HfCl4 adsorbed on a full inhibitor layer of trimethoxy(propyl)silane (bound by Si(nPr)(OMe)3 + H* → SiC5H13O2* + CH4O; 2.8 per nm²), less one molecule per cell, on amorphous SiO2 with 4.1 OH per nm² (1.45 nm² cell) was studied in transition-state theory on ωB97M-V//r2SCAN+rVV10 (remark: not checked against measurements; one patch of a glass that a learned potential made; the slab has a lower form; with estimated vibrations), where its Arrhenius activation energy Ea,des for desorption of the intact molecule, T = 250 °C equals 1.40 eV, its log10 of the first-order rate constant for molecular desorption in s⁻¹ at 150 °C equals 1.0, its log10 of the first-order rate constant for molecular desorption in s⁻¹ at 250 °C equals 4.2 and its log10 of the first-order rate constant for molecular desorption in s⁻¹ at 350 °C equals 6.3.